formula; space group; theory; average volume per atom [A^3/atom]
Rb2Te7; R-3, no. 148; r2SCAN+rVV10; 39.5
NaBeBO3; P2_1/c, no. 14; r2SCAN+rVV10; 9.6
LiAlCr4O8; F-43m, no. 216; r2SCAN+U; 9.8
GdTh2OsSb2; P63/mmc; r2SCAN+rVV10; 28.9
RbBe4As3; P4/mmm, no. 123; DFT (r2SCAN); 18.0
PtBiSb; Pca2_1, no. 29; r2SCAN+rVV10; 24.1
Zr6Co2Cu; I4/mcm; DFT (r2SCAN); 18.5
Cu6SnWS8; P-4m2; DFT (r2SCAN); 18.7